Computed values

Task: estimate the r2SCAN+rVV10 result for monoclinic LaGa3O6 (C2/c).
Answer: theoretical bandgap energy 3.57 eV

Task: estimate the DFT-HSE06 result for FeNb5O14 (C2/m).
Answer: theoretical bandgap energy 3.39 eV

Task: estimate the DFT-HSE06 result for tetragonal CuGa2AsSe2 (I-4m2).
Answer: theoretical bandgap energy 0.89 eV

Task: estimate the DFT-r2SCAN result for orthorhombic Cs4SnGe8 (Pmn21).
Answer: theoretical bandgap energy 1.93 eV